Computed values

formula  space group  system  observed  functional  remark  result
Hf-Zr-Ga-Bi compound Hf₃Zr₃GaBi₂  P-62m  point defect Va_Zr⁰, 27-atom simulation cell  -  HSE06 hybrid DFT  -  electronic density of states near the Fermi level (within about 0.4 eV) 0.421 states/eV per atom
Sr-Nb-Ir compound SrNbIr  P4/nmm  (100)-oriented surface, 11.3 Å thick layer  -  r2SCAN meta-GGA  -  work function Φ 3.19 eV
CrIn₂SbO₈  Cmmm  point defect Cl_O (next to 1 Cr), substituted fraction x = 1/16  -  GGA-PBEsol  doubtful  computed max. energy gap near EF 0.428 eV
Ta-Pt compound Ta₅Pt  Cmmm  (100)-oriented surface, 10.0 Å thick layer  -  rMS-RPBEl  doubtful: it includes the strain energy of another functional's geometry  surface formation energy 2.92 J m⁻²
Ca-Au-Zn compound CaAuZn₂  Cmcm  (001)-oriented surface, 10.2 Å thick layer  -  BEEF-vdW  -  computed Eg 0.00 eV
Sc4RuCo  I422  (100) surface, 15.6 Å film  -  N12  doubtful: it includes the strain energy of another functional's geometry  surface formation energy 1.51 J m⁻²
Hf4Co7Ge6  Im-3m  V substituting for Co (6-fold site), 14.3% V  -  r2SCAN+SOC  doubtful: the average over energy may be far from the value at the Fermi level itself, and can even change the other way  electronic density of states near the Fermi level (within about 0.4 eV) 0.699 states/eV per atom
clinopyroxene SrCoGe₂O₆  -  (001)-oriented surface, 7.9 Å thick layer  -  HSE06 hybrid DFT  -  ionization potential 6.61 eV
Sr3Zn6Al3Si2Ge  C2  -  -  GGA-PBEsol  -  computed Eg 0.00 eV
Pd-W compound PdW₁₅  R-3m  widely separated impurity pair  -  r2SCAN meta-GGA  doubtful  binding energy Eb of the defect pair (negative for attraction) -0.077 eV
tantalum vanadium cadmium bromide TaVCdBr₆  Cm  -  -  r2SCAN+D3(BJ)  -  mean separation ⟨d⟩ between vanadium and its 6 closest neighbors 2.653 angstrom; mean separation ⟨d⟩ between tantalum and its 6 closest neighbors 2.682 angstrom
Al₅P₂AsSb₂  R3m  (11-20)-oriented surface, 8.2 Å thick layer  -  HSE06 hybrid DFT  -  CBM depth below vacuum 4.04 eV
rubidium thallium zinc antimonide RbTlZn₂Sb₂  P-3m1  (11-20)-oriented surface, 4.5 Å thick layer  -  GGA-PBEsol  -  CBM depth below vacuum 2.95 eV
V-Mo compound V₂Mo  I4/mmm  (110)-oriented surface, 12.8 Å thick layer  -  DFT-LDA  -  work function Φ 5.18 eV
Tl2Hg3Se4  C2/c  neutral Tl vacancy, 36-atom cell, from the pure elements  -  BEEF-vdW  doubtful: it includes the strain energy of another functional's geometry  defect formation enthalpy ΔHf 1.53 eV
Mo₂SSe₂Te  P-6m2  point defect Va_S⁰, 36-atom cell, chemical potentials of the pure elements  -  DFT-LDA  doubtful: it includes the strain energy of another functional's geometry  defect formation enthalpy ΔHf 3.87 eV
barium chromate  I4₁/amd  -  BaCrO4 (Pnma): formation enthalpy = -1446 kJ/mol (298 K)  SCAN+rVV10  doubtful: it includes the strain energy of another functional's geometry  heat of formation -2.52 eV atom⁻¹
C15 TaV₂  Fd-3m  -  -  PET-OMAD-S (machine-learned potential)  -  heat of formation -0.09 eV atom⁻¹
iron cobalt boride FeCo₃B₄  Cm  -  -  PET-OMat-S (machine-learned potential)  -  mean atomic volume 7.8 Å3/atom
Li₄Ca₂MgSi₂N₆  C2/m  point defect As_N (7-fold site), 5.56% As doping  -  HSE06 hybrid DFT  -  computed max. energy gap near EF 3.893 eV; computed energy gap between occupied and unoccupied states 3.893 eV
NiCuSn2  P-3m1  In substituting for Sn, 1 in 18  -  r2SCAN+SOC  doubtful: it includes the strain energy of another functional's geometry  ΔE_sub 0.07 eV
chalcopyrite AgInS2  I-42d  Ta substituting for Ag, 1 in 10  -  r2SCAN meta-GGA  -  ΔE_sub 2.32 eV
Ta2WCN2  P1  neutral W vacancy, 36-atom cell  -  r2SCAN+D3(BJ)-ATM+SOC  -  electronic density of states near the Fermi level (within about 0.4 eV) 0.217 states/eV per atom
Y-Au-Zn compound Y₂AuZn  Fm-3m  -  -  r2SCAN meta-GGA  -  heat of formation -0.67 eV atom⁻¹
Mg-Pd-Cu compound MgPd₉Cu₂  P4/mmm  point defect Zn_Cu, substituted fraction x = 1/8  -  r2SCAN meta-GGA  -  a 3.870 angstrom; unit-cell edge length c 11.62 angstrom; average distance from the impurity site to the 12 nearest atoms 2.728 angstrom; volumetric strain based on volume per atom 0.258 %
In₂Al₂N₃P  P3m1  (11-20)-oriented surface, 5.1 Å thick layer  -  r2SCAN meta-GGA  -  mean nearest-neighbor separation 1.995 angstrom; slab thickness between the outermost nuclei 4.803 angstrom; minimum interatomic distance 1.786 angstrom
zinc gallate  Imma  point defect Mg_Zn, substituted fraction x = 1/4  -  HSE06 hybrid DFT  -  ΔE_sub -2.92 eV
tin manganese telluride Sn₂MnTe₄  C2/m  (100)-oriented surface, 20.3 Å thick layer  -  GGA-PBEsol  -  surface formation energy 0.36 J m⁻²
calcium yttrium oxide Ca₂YO₃  C2/m  -  -  r2SCAN meta-GGA  -  a 5.844 angstrom; cell length b 3.372 angstrom; unit-cell edge length c 8.358 angstrom; crystallographic density Dx 4.377 g/cc; mean nearest-neighbor separation 2.386 angstrom; mean separation ⟨d⟩ between calcium and its 6 closest neighbors 2.397 angstrom
manganese silver aluminum sulfide Mn₂Ag₂AlS₆  C2/m  -  -  GGA-PBEsol  -  incompressibility 62 GPa
Mg₂BiAsO₆  Cmcm  point defect P_O (3-fold site), 4.17% P doping  -  DD-r2SCANH  doubtful  computed max. energy gap near EF 3.357 eV
lead tin telluride PbSn₃Te₄  Cmmm  point defect Cl_Te (next to 2 Pb and 4 Sn), substituted fraction x = 1/16  -  HSE06 hybrid DFT  -  computed energy gap between occupied and unoccupied states 0.000 eV